DFT results

Th2NH3 in P-3m1, No. 164 by r2SCAN -> bulk modulus B 140 GPa
Mn2Os in I4/mmm by r2SCAN -> formation energy from the elements -0.08 eV per atom